Sr-In-Al compound Sr3In4Al2 (Cm) by DFT-r2SCAN → net magnetization 0.00 Bohr magnetons per atom
Sr3Al2O6 (strontium aluminum oxide) (P21) by DFT-HSE06 → theoretical band-gap energy 5.36 eV; vs observed: Sr3Al2O6 (Pa-3): band gap 6.3 eV